Computed values

Task: estimate the PBEsol+U result for a neutral H interstitial in barium titanium fluoride BaTiF5 in C2/c (42-atom host supercell).
Answer: M_tot per cell 5 Bohr magnetons and largest local spin magnetic moment μ_spin 0.920 Bohr magnetons